GeO9V3 (space group P4/ncc)
functional: r2SCAN+U
calculated density: 3.37 g/cc
energy above the lowest-energy combination of other phases: 35 meV atom⁻¹

magnesium orthostannate (Mg2SnO4) (space group Imma)
functional: r2SCAN+rVV10
calculated density: 4.85 g/cc
energy above the lowest-energy combination of other phases: 81 meV atom⁻¹
energy of cohesion: 5.13 eV atom⁻¹
experiment: Mg2SnO4 (Fd-3m): density 4.74 g/cm³

Ba4Bi2O (space group I4mm)
functional: r2SCAN+rVV10
calculated density: 6.29 g/cc
energy above the lowest-energy combination of other phases: -60 meV atom⁻¹
energy of cohesion: 4.14 eV atom⁻¹

Cd3ClF5 (space group R-3m)
functional: r2SCAN+rVV10
calculated density: 5.83 g/cc
energy above the lowest-energy combination of other phases: 2 meV atom⁻¹
energy of cohesion: 3.43 eV atom⁻¹